Simulation summary

At the TM level, the (110) surface of Tl2ZrBr6 [C2/m] (11.9 Å film) (remark: doubtful: it includes the strain energy of another functional's geometry) shows a surface energy of 0.07 J/m2. According to PET-OMat-S (machine-learned potential), the (100) surface of CuZrGeAs [P4/nmm] (film 7.4 angstroms in thickness) has a surface energy of 1.35 J/m2.